RuCp2/purge/HI/purge/H2/purge sequence for thermal ALD of Ru on Ru(0001), doses: 10 Pa for 2 s then 100 Pa for 10 s then 100 Pa for 10 s, with 5 s purges; a mean-field microkinetic model on RPBE//rev-vdW-DF2 (worse than guessing on published processes) (remark: this model missed its lab check; the model has no sink for the precursor's carbon, so any that stays limits growth; no growth of Ru; that may be false, as this functional puts deposition too far uphill); net growth per cycle (GPC) of Ru at 100 °C: 0.00 atoms/nm²; net growth per cycle (GPC) of Ru at 200 °C: 0.00 atoms/nm²; net growth per cycle (GPC) of Ru at 300 °C: 0.00 atoms/nm²; net growth per cycle (GPC) of Ru at 400 °C: 0.00 atoms/nm²